Simulation summary

[rev-vdW-DF2//r2SCAN+rVV10] amorphous SiO2 with 4.1 OH per nm², reaction O-H* + TaCl5 → O-TaCl4* + HCl, 1.45 nm² cell (remark: r2SCAN+rVV10 missed its lab check on barriers; a lower path may exist; one patch of a glass that a learned potential made; the saddle may be that of another motion; the slab has a lower form): activation barrier from the adsorbed state = 0.72 eV, transition-state energy referenced to the reactants at infinite separation = -0.28 eV